Computed values

With DFT-PBEsol, we obtain for a (001)-oriented film of calcium dichloride (about 10 Å thick, with Sr for the outermost Ca) a ⟨dNN⟩ of 2.712 Å, a thickness d from the bottommost to the topmost atom of 8.557 Å and a nearest-neighbor distance between a substituted site and the rest of the film of 2.745 Å.
Calculations on the TiWO₄ (010) surface (Cmmm) (10.3 Å film) with DFT-PBEsol yield a ⟨dNN⟩ of 1.934 Å, a slab thickness d between the centres of the outermost atoms of 9.649 Å and a smallest interatomic separation of 1.840 Å.
With DFT-PBE, we obtain for the ZnCdSe₂ (112̄0) surface (R3m) (16.8 Å film) a ⟨dNN⟩ of 2.510 Å, a slab thickness d between the centres of the outermost atoms of 15.46 Å and a smallest interatomic separation of 2.422 Å.
With DFT-PBE, we obtain for FeHf₃Sc₃Te₂ (Amm2) (remark: doubtful) a ⟨dNN⟩ of 2.773 Å, a lattice constant a of 3.663 Å, a length of lattice vector b of 13.56 Å, a c-axis length of 7.712 Å and an average distance between Hf and its 2 nearest neighbours of 2.621 Å.
With DFT-PBE, we obtain for the (110) surface of Mn3Zn2Al (P4/mmm) (7.8 Å film) a ⟨dNN⟩ of 2.611 Å, a slab thickness d between the centres of the outermost atoms of 6.025 Å and a smallest interatomic separation of 2.572 Å.
With DFT-PBE, we obtain for the (11-20) surface of SnSiC2 (P3m1) (6.7 Å film) a ⟨dNN⟩ of 1.936 Å, a slab thickness d between the centres of the outermost atoms of 5.852 Å and a smallest interatomic separation of 1.779 Å.
With DFT-PBE, we obtain for the FeNi (101̄0) surface (R3̄m) (4.4 Å film) a ⟨dNN⟩ of 2.413 Å, a slab thickness d between the centres of the outermost atoms of 3.362 Å and a smallest interatomic separation of 2.364 Å.
With DFT-PBE, we obtain for the TiGeO₄ (010) surface (Cmmm) (9.8 Å film) a ⟨dNN⟩ of 1.899 Å, a slab thickness d between the centres of the outermost atoms of 9.010 Å and a smallest interatomic separation of 1.826 Å.
With DFT-PBEsol, we obtain for the niobium diarsenide (100) surface (C2/m) (16.3 Å film) a ⟨dNN⟩ of 2.606 Å, a slab thickness d between the centres of the outermost atoms of 14.55 Å and a smallest interatomic separation of 2.473 Å.
Calculations on a (110)-oriented film of Ni₃Pd (about 8 Å thick ({111} on the underlying cubic axes), with Au for the outermost Pd) with DFT-PBEsol yield a ⟨dNN⟩ of 2.444 Å, a thickness d from the bottommost to the topmost atom of 6.652 Å and a nearest-neighbor distance between a substituted site and the rest of the film of 2.556 Å.
With DFT (LDA), we obtain for the Al₂InMgSi₂ (100) surface (Pmn2₁) (6.0 Å film) a ⟨dNN⟩ of 2.609 Å, a slab thickness d between the centres of the outermost atoms of 4.452 Å and a smallest interatomic separation of 2.492 Å.
With DFT-PBEsol, we obtain for a (112̄0)-oriented film of YScN₂ (about 8 Å thick, with Al for the outermost Sc) a ⟨dNN⟩ of 1.998 Å, a thickness d from the bottommost to the topmost atom of 5.918 Å and a nearest-neighbor distance between a substituted site and the rest of the film of 1.843 Å.